Computed values

formula; case; theory; remark; ¹¹⁵In NQCC (C_Q) [MHz]
a-InGaZnO4 (cooling rate 3 K/ps); "In atom (bonded to 6 O; 3.60 Å from the defect) at interstitial H (charge +1; as a hydroxyl; nearest metals In at 2.5 Å, In at 2.7 Å, In at 2.7 Å, Zn at 2.7 Å and Ga at 2.7 Å)"; LAK on r2SCAN geometries; "such values missed their lab check, which had only other elements; a learned potential made the glass"; 180